Simulation summary

1. Ti4Ga3 [P6/mmm]: HSE (remark: without LO-TO splitting) maximum zone-center phonon frequency (no LO-TO splitting) 345 1/cm